DFT results

freestanding ZrO$_{2}$ membrane with (001) faces and 6 cation layers, derived from the monoclinic P21/c polymorph, dopants in the middle layers: 1 Ti for Zr in a bare 2×1 cell of 54 Å²
functional: r2SCAN+rVV10
remark: not checked against measurements
ECN_av(Ti): 5.0
mean distance from Ti to its bonded neighbours: 1.939 Å
average net Bader charge per Ti atom: 2.33 e
mean bond-vector change far from the dopant atoms: 0.03 Å